1. hexagonal YZrZn<sub>6</sub> in P-6m2: r2SCAN-L average volume per atom 17.1 Å^3/atom
2. tetragonal ZnSiN<sub>2</sub> in I-42d: evGW0@PBEsol computed E<sub>gap</sub> 4.68 eV
3. tetragonal ZrRh<sub>5</sub>P in P4/mmm: r2SCAN unit cell dimension a 3.907 Å, lattice parameter c 6.739 Å
4. CaOF in C2/m, N substituting for O, 25% N: r2SCAN total magnetic moment per cell 1 μ_B, largest local magnetic moment (spin contribution) 0.392 μ_B
5. monoclinic Zr<sub>3</sub>Ti<sub>2</sub>TaN<sub>6</sub> (010) in C2/m, 4.7 Å thick layer: HSE06 computed E<sub>gap</sub> 0.00 eV
6. MgSiO<sub>3</sub> post-perovskite, antimony-on-magnesium substitution (Sb<sub>Mg</sub>), substitution level 1/12: r2SCAN total magnetic moment per cell 1 μ_B, largest local magnetic moment (spin contribution) 0.198 μ_B
7. Heusler YCu2In in Fm-3m, (110) surface, 6.9 Å film: HSE06 WF 3.65 eV
8. Sc6CoAg2 in Amm2, Zr substituting for Sc (site 2 of 4), 1 in 18: r2SCAN substitution energy -0.07 eV